{"compound": "Zr2CSe", "space_group": "R-3m", "system": "(11-20) surface, 6.9 Å film", "method": "GGA-PBE", "average DOS within approximately ±0.2 eV of the Fermi level [states/eV per atom]": 0.527}
{"compound": "rhombohedral BrKO₃", "space_group": "R3m", "system": "(11-20)-oriented surface, 5.9-Å-thick slab", "method": "HSEsol", "theoretical band-gap energy [eV]": 6.06}
{"compound": "trigonal Al₄As₃B₂Sb₃", "space_group": "P3m1", "system": "neutral vacancy on the As sublattice (next to 1 Al and 3 B), periodic cell with 36 atoms", "method": "HSE", "remark": "doubtful: the moment doesn't fit the electron count, so bands are partly filled on this k-mesh", "theoretical HOMO-LUMO gap [eV]": 0.000, "M_tot per cell [μB]": 1.49, "highest spin magnetic moment among all atomic sites [μB]": 0.168}
{"compound": "zircon gadolinium vanadate", "system": "(110)-oriented surface, 5.1-Å-thick slab", "method": "GGA-PBE", "mean nearest-neighbor separation [Å]": 1.817, "height difference between the highest and lowest nuclei in the film [Å]": 4.560, "shortest interatomic distance [Å]": 1.696}